Task: estimate the r2SCAN shifted to the HSE06 gap result for CdZn7Se8 [F-43m].
Answer: linear absorption coefficient (direct transitions, 589 nm) 0.00 per μm and ideal solar cell efficiency for a 0.5 μm thick absorber with direct absorption only 17.1 %

Q: What does r2SCAN shifted to the HSE06 gap give for cubic Rb2NaIrO6 [Fm-3m]?
A: The linear absorption coefficient (direct transitions, 589 nm) is 3.6 per μm and the ideal solar cell efficiency for a 0.5 μm thick absorber with direct absorption only is 24.6 %.

Task: estimate the r2SCAN shifted to the HSE06 gap result for cubic Tl4CdPu3O12 [Im-3m].
Answer: linear absorption coefficient (direct transitions, 589 nm) 21 per μm and ideal solar cell efficiency for a 0.5 μm thick absorber with direct absorption only 21.9 %

Task: estimate the r2SCAN+rVV10 shifted to the HSE06 gap result for cubic Ba4GeAs4 [P-43n].
Answer: linear absorption coefficient (direct transitions, 589 nm) 16 per μm and ideal solar cell efficiency for a 0.5 μm thick absorber with direct absorption only 30.4 %

Q: What does r2SCAN shifted to the HSE06 gap + SOC give for cubic Na3HPo [Pm-3m]?
A: The linear absorption coefficient (direct transitions, 589 nm) is 0.00 per μm and the ideal solar cell efficiency for a 0.5 μm thick absorber with direct absorption only is 15.4 %.

Q: What does r2SCAN shifted to the HSE06 gap + SOC give for AuSbF6 [Fm-3m]?
A: The linear absorption coefficient (direct transitions, 589 nm) is 2.3 per μm and the ideal solar cell efficiency for a 0.5 μm thick absorber with direct absorption only is 23.3 %.

Task: estimate the r2SCAN+rVV10 shifted to the HSE06 gap result for elpasolite Cs2NaYbBr6.
Answer: linear absorption coefficient (direct transitions, 589 nm) 0.00 per μm and ideal solar cell efficiency for a 0.5 μm thick absorber with direct absorption only 9.6 %

Q: What does r2SCAN shifted to the HSE06 gap give for Heusler compound Ru2CrSi?
A: The linear absorption coefficient (direct transitions, 589 nm) is 52 per μm and the ideal solar cell efficiency for a 0.5 μm thick absorber with direct absorption only is 11.7 %.

Task: estimate the r2SCAN shifted to the HSE06 gap result for cubic NbSBr [F-43m].
Answer: linear absorption coefficient (direct transitions, 589 nm) 19 per μm and ideal solar cell efficiency for a 0.5 μm thick absorber with direct absorption only 23.7 %

Task: estimate the r2SCAN shifted to the HSE06 gap result for cubic CuCo4GaS8 [F-43m].
Answer: linear absorption coefficient (direct transitions, 589 nm) 0.00 per μm and ideal solar cell efficiency for a 0.5 μm thick absorber with direct absorption only 9.9 %

Task: estimate the r2SCAN+rVV10 shifted to the HSE06 gap result for Hg3Te2Br2 [I213].
Answer: linear absorption coefficient (direct transitions, 589 nm) 0.00 per μm and ideal solar cell efficiency for a 0.5 μm thick absorber with direct absorption only 6.5 %

Task: estimate the r2SCAN shifted to the HSE06 gap result for cubic iron diselenide [Pa-3].
Answer: linear absorption coefficient (direct transitions, 589 nm) 1.4 per μm and ideal solar cell efficiency for a 0.5 μm thick absorber with direct absorption only 24.5 %

Q: What does r2SCAN+U shifted to the HSE06 gap give for cubic Ra2BiFeO6 [Fm-3m]?
A: The linear absorption coefficient (direct transitions, 589 nm) is 7.7 per μm and the ideal solar cell efficiency for a 0.5 μm thick absorber with direct absorption only is 15.3 %.

Task: estimate the r2SCAN shifted to the HSE06 gap result for Nowotny–Juza LiCdAs.
Answer: linear absorption coefficient (direct transitions, 589 nm) 12 per μm and ideal solar cell efficiency for a 0.5 μm thick absorber with direct absorption only 21.7 %

Q: What does r2SCAN shifted to the HSE06 gap give for half-Heusler TiRhBi?
A: The linear absorption coefficient (direct transitions, 589 nm) is 11 per μm and the ideal solar cell efficiency for a 0.5 μm thick absorber with direct absorption only is 11.7 %.

Q: What does r2SCAN shifted to the HSE06 gap give for Tl2CeNpO6 [Fm-3m]?
A: The linear absorption coefficient (direct transitions, 589 nm) is 0.00 per μm and the ideal solar cell efficiency for a 0.5 μm thick absorber with direct absorption only is 8.3 %.